Simulation summary

According to HISS, the (010) surface of Ni2AlP in P21/c (5.4 Å film) has a work function φ of 5.06 eV.
At the MACE-MPA-0 (machine-learned potential) level, vanadium on the Ti site in Ti2NbMn3 in P4/mmm (1 in 8) shows an energy of substitution of -0.08 eV.
According to HSEsol+SOC, a (010)-oriented surface of Pb3Zn2S5 in C2/m (8.2 Å film) has a computed Eg of 1.82 eV.
At the rVV10 level, a neutral H interstitial defect (H_i) in TaWV2S8 in P-6m2 (36-atom cell, from the pure elements) shows a defect formation energy of 0.05 eV.